DFT results

Compound  Space group  Theory  Remark  Result
K2NpGeTe4  P2/m  r²SCAN+rVV10  -  average Bader volume of K 22.6 Å³; average Bader volume of Np 22.5 Å³; average Bader volume of Ge 20.8 Å³; average Bader volume of Te 46.8 Å³
CrFe  Cmme  r2SCAN  -  shear modulus 109 GPa; E-modulus 281 GPa; Poisson's ratio (μ) 0.28; mass per unit volume 7.85 g/cm^3; bulk modulus of elasticity 216 GPa; universal anisotropy index (5G_V/G$_R$ + K$_V$/K$_R$ − 6) 0.03
Ti$_5$AlPb$_2$  I4/mcm  r2SCAN  metallic, and in good metals electrons carry most of the heat  K/G 1.68; speed of longitudinal sound waves 5.00 km s⁻¹; S-wave velocity V$_S$ 2.88 km s⁻¹; Debye sound velocity v$_D$ 3.20 km s⁻¹; θ$_{Debye}$ 359 K; theoretical minimum κ$_L$ 0.85 W/m·K
K$_3$Gd(PO$_4$)$_2$  P2$_1$/m  r2SCAN  -  shear modulus 32.0 GPa; E-modulus 81.4 GPa; Poisson's ratio (μ) 0.27; mass per unit volume 3.92 g/cm^3; bulk modulus of elasticity 57.9 GPa; universal anisotropy index (5G_V/G$_R$ + K$_V$/K$_R$ − 6) 0.45
LaOBr  P4/nmm  r2SCAN  -  mean Bader effective charge Q$_B$ of La 2.10 e; mean Bader effective charge Q$_B$ of O -1.35 e; mean Bader effective charge Q$_B$ of Br -0.76 e
LaY3S6  P21/m  r2SCAN  -  K/G 2.12; speed of longitudinal sound waves 5.44 km s⁻¹; S-wave velocity V$_S$ 2.93 km s⁻¹; Debye sound velocity v$_D$ 3.27 km s⁻¹; θ$_{Debye}$ 337 K; theoretical minimum κ$_L$ 0.75 W/m·K
LaAuSi$_2$  Cmcm  r2SCAN  -  Re(ε) at 633 nm 1.9; ε$_2$ at 633 nm 20
C$_8$H$_{12}$CdCl$_2$N$_6$O$_6$  P$\bar{1}$  r²SCAN with spin–orbit coupling  -  SOC-induced valence-band spin splitting 0.00 meV; valence-band linear Rashba/Dresselhaus spin-splitting coefficient 0.00 eV Å; spin splitting of the conduction band 0.00 meV; k-linear conduction-band spin-splitting coefficient 0.00 eV Å
Ti$_4$RhIr  C2/m  r2SCAN  -  46 component of the elastic stiffness tensor in Voigt notation 6.2 GPa
TeSe$_4$  Cc  r²SCAN+rVV10  -  mean Bader effective charge Q$_B$ of Te 0.70 e; mean Bader effective charge Q$_B$ of Se -0.17 e
Sc$_2$(SO$_3$)$_3$  P6$_3$/m  r2SCAN  -  incompressibility 18 GPa
Ba$_2$RhAg$_2$  C2/m  r2SCAN  -  interband imaginary permittivity ε″ at 0.5 eV 30; interband imaginary permittivity ε″ at 0.75 eV 25; interband imaginary permittivity ε″ at 1 eV 20; interband imaginary permittivity ε″ at 1.25 eV 17; interband imaginary permittivity ε″ at 1.5 eV 17; interband imaginary permittivity ε″ at 2 eV 13